At the r²SCAN level, Hf3Pd2Zn (space group P4mm) shows an absorptive part of the interband relative permittivity at 0.5 eV of 69, an absorptive part of the interband relative permittivity at 0.75 eV of 61, an absorptive part of the interband relative permittivity at 1 eV of 42, an absorptive part of the interband relative permittivity at 1.25 eV of 29, an absorptive part of the interband relative permittivity at 1.5 eV of 25 and an absorptive part of the interband relative permittivity at 2 eV of 18.